First-principles data

When the V-Pd-Pt compound VPd₅Pt₂ (Pbam) is calculated with DFT (r2SCAN), the average partial charge on vanadium by Bader partitioning is 1.39 e, the average partial charge on palladium by Bader partitioning is -0.09 e and the average partial charge on platinum by Bader partitioning is -0.47 e.
We ran DFT (r2SCAN) on Bi₂CuTaO₆ (bismuth copper tantalum oxide) (P2₁/c) and found that its electron effective mass is 0.59 mₑ.
When Tl₂PaTaO₈ (thallium protactinium tantalum oxide) (Cmmm) is calculated with DFT (r2SCAN), the d_NN(Ta–O) is 1.98 Å, the d_NN(Pa–O) is 2.10 Å and the d_NN(Tl–O) is 2.21 Å.
We ran r2SCAN shifted to the HSE06 gap on Sr₆HfO₈ (strontium hafnium oxide) (Fm3̄m) and found that its optical absorption edge at 10 μm⁻¹ (direct transitions only) is 5.62 eV, its coefficient of direct absorption for 589 nm light is 0.00 per μm and its theoretical maximum power conversion efficiency of a 0.5 μm thick solar cell from direct absorption is 0.0 %.
When the Ca-Mg-Pt compound Ca₃Mg₄Pt₄ (Immm) is calculated with DFT (r2SCAN), the intensity reflection coefficient at 450 nm is 48 %, the intensity reflection coefficient at 550 nm is 57 %, the intensity reflection coefficient at 633 nm is 62 % and the intensity reflection coefficient at 650 nm is 63 %.
We ran DFT (r2SCAN) on BaNpO4(OH)·H2O (P-1) and found that its E(VB) − E(VB−1) is 0.07 eV.
We ran DFT (r2SCAN) on HfRhP (hafnium rhodium phosphide) (Pnma) and found that its ratio of absorption cross-section to particle volume for a small sphere suspended in water at wavelengths of 400 to 700 nm is 11 μm²/μm³ and its ratio of absorption cross-section to particle volume for a small sphere suspended in water at wavelengths of 700 to 1350 nm is 2.4 μm²/μm³.
We ran DFT (r2SCAN) on Sr₂Y₂Si₂O (I4/mmm) and found that its mean atoms-in-molecules (AIM) basin volume for Sr is 21.8 Å^3, its mean atoms-in-molecules (AIM) basin volume for Y is 15.6 Å^3, its mean atoms-in-molecules (AIM) basin volume for Si is 44.1 Å^3 and its mean atoms-in-molecules (AIM) basin volume for O is 14.2 Å^3.
When SrMgRu₂O₈ (strontium magnesium ruthenium oxide) (P3̄m1) is calculated with DFT (r2SCAN), the E_f is -1.62 eV per atom.
We ran DFT (r2SCAN) on the W-Rh-Cu compound W₂Rh₉Cu (P4/mmm) and found that its average partial charge on tungsten by Bader partitioning is 1.16 e, its average partial charge on rhodium by Bader partitioning is -0.28 e and its average partial charge on copper by Bader partitioning is 0.21 e.
We ran DFT (r2SCAN) on MgNi₅As₃ (magnesium nickel arsenide) (Cmcm) and found that its EFG tensor eigenvalue V_zz for Mg is 0.95 ×10²¹ V/m², its Mg quadrupolar asymmetry parameter η_Q is 0.83, its magnitude of the Mg quadrupole coupling constant is 4.59 MHz and its highest zero-field quadrupole resonance frequency of the Mg nuclei is 1.25 MHz.
We ran r2SCAN+rVV10 on Cs2PdBr2Cl2 (Cmmm) and found that its electron effective mass is 1.20 mₑ.
We ran r2SCAN+rVV10 on C₁₄H₁₀CdN₆O₆ (C2/c) and found that its energy above the convex hull is 427 meV per atom, its cohesion energy is 4.95 eV per atom and its calculated density is 1.97 g/cm^3.
We ran DFT (r2SCAN) on SrCuMgF₆ (strontium copper magnesium fluoride) (P3̄1c) and found that its N_V (300 K) is 1e+21 per cm³, its valence-band separation E_v1 − E_v2 within the VBM spin channel is 0.00 eV and its splitting between the highest spin-up and highest spin-down valence states is 0.71 eV.
When GeOF2 (Pnna) is calculated with r2SCAN+rVV10, the theoretical direct gap E_g^dir is 4.82 eV.
When the Ta-Nb-Zn compound TaNb₄Zn (P4/mmm) is calculated with DFT (r2SCAN), the Drude plasma energy ħΩ_p is 5.34 eV, the root-mean-square Fermi velocity is 4.47 ×10⁵ m/s, the ρ·λ is 8.47 ×10⁻¹⁶ Ω m², the minimum plasma frequency is 3.87 eV, the ħω_p (max) is 5.95 eV and the resistivity × MFP along the best axis is 6.91 ×10⁻¹⁶ Ω m².
We ran DFT (r2SCAN) on potassium hydrogen disilicate (C2/m) and found that its dE_g/dP is 107 meV/GPa, its theoretical band-gap deformation potential dE_g/d ln V is -3.56 eV and its modulus of hydrostatic compression is 33.2 GPa.
When CuInZrTe3 (P21/m) is calculated with hybrid DFT (HSE06), the theoretical direct gap E_g^dir is 0.45 eV, the theoretical band gap with SOC is 0.16 eV and the theoretical minimum direct band gap with spin-orbit coupling is 0.39 eV.
When Mg₂SnN (magnesium tin nitride) (R3̄m) is calculated with DFT (r2SCAN), the intensity reflection coefficient at 450 nm is 61 %, the intensity reflection coefficient at 550 nm is 58 %, the intensity reflection coefficient at 633 nm is 63 % and the intensity reflection coefficient at 650 nm is 63 %.
We ran DFT (r2SCAN) on the Li-Pd-Al compound LiPdAl₂ (Fm3̄m) and found that its intensity reflection coefficient at 450 nm is 45 %, its intensity reflection coefficient at 550 nm is 23 %, its intensity reflection coefficient at 633 nm is 32 % and its intensity reflection coefficient at 650 nm is 48 %.
We ran DFT (r2SCAN) on the Ti-Ag-Zn compound Ti₅AgZn₄ (P4/mmm) and found that its average partial charge on titanium by Bader partitioning is 1.02 e, its average partial charge on silver by Bader partitioning is -0.99 e and its average partial charge on zinc by Bader partitioning is -1.03 e.
When Tl₃CrS₃ (thallium chromium sulfide) (P2₁/m) is calculated with r2SCAN+rVV10, the mean atomic spin moment of chromium including its induced spin density is 3 Bohr magnetons.
When BaNiRhGe₂ (barium nickel rhodium germanide) (I4̄m2) is calculated with DFT (r2SCAN), the ratio of absorption cross-section to particle volume for a small sphere suspended in water at wavelengths of 400 to 700 nm is 21 μm²/μm³ and the ratio of absorption cross-section to particle volume for a small sphere suspended in water at wavelengths of 700 to 1350 nm is 6.8 μm²/μm³.
When KAgMnBr₅ (potassium silver manganese bromide) (C2/c) is calculated with r2SCAN+U+rVV10, the EFG tensor eigenvalue V_zz for K is 1.32 ×10²¹ V/m², the K quadrupolar asymmetry parameter η_Q is 0.55, the magnitude of the K quadrupole coupling constant is 1.93 MHz, the highest zero-field quadrupole resonance frequency of the K nuclei is 1.01 MHz, the EFG tensor eigenvalue V_zz for Ag is -6.19 ×10²¹ V/m² and the Ag quadrupolar asymmetry parameter η_Q is 0.63.